Calculated properties

## gaseous AgCl(CO)⁺, doublet, cation of: carbonylchlorosilver
ωB97X-D3(BJ) results
Hirshfeld charge on Ag: 0.54 e
Hirshfeld charge on Cl: 0.25 e
Hirshfeld partial charge on the carbonyl (CO) ligand: 0.21 e
Hirshfeld spin on Ag: 0.05
Hirshfeld spin on Cl: 0.94
Hirshfeld spin population on the carbonyl ligand: 0.00